DFT results

a-InGaZnO4 (low density, 4.75 g/cc), O atom (neighbours Ga at 1.90 Å (which has 4 O), Zn at 1.97 Å (4 O), In at 2.16 Å (5 O), In at 2.42 Å (5 O)), defect-free, quenched sample 5, 1 eV broadening, energy scale calibrated to ZnO's measured peak by LAK with a full core hole on r2SCAN geometries (remark: such values missed their lab check; a learned potential made the glass) -> leading-edge position of the O K-edge XAS at σ_abs = 0.25 Mb 531.86 eV, center of gravity of the O K-edge absorption from 528 to 548 eV 538.49 eV, location of the 1st of 3 maxima in the O K-edge absorption cross-section 534.4 eV, O K-edge NEXAFS peak energy (2nd peak out of 3) 536.4 eV, O K-edge photoabsorption peak location (no. 3 of 3) 539.4 eV
In-Ga-Zn oxide (amorphous, 2:1:1 metal atomic ratio), O atom (of a hydroxyl; neighbours In at 2.12 Å (which has 6 O), In at 2.12 Å (6 O); H at 0.966 Å; 0.97 Å from the defect) at interstitial H (charge +1; as a hydroxyl; nearest metals In at 2.5 Å, In at 2.5 Å, Ga at 2.5 Å, Ga at 2.5 Å and In at 2.9 Å), 1 eV broadening, energy scale calibrated to ZnO's measured peak by r2SCAN with half a core hole (remark: such values missed their lab check; a learned potential made the glass) -> leading-edge position of the O K-edge XAS at σ_abs = 0.25 Mb 534.00 eV, center of gravity of the O K-edge absorption from 528 to 548 eV 540.00 eV, location of the 1st of 2 maxima in the O K-edge absorption cross-section 536.5 eV, O K-edge NEXAFS peak energy (2nd peak out of 2) 541.1 eV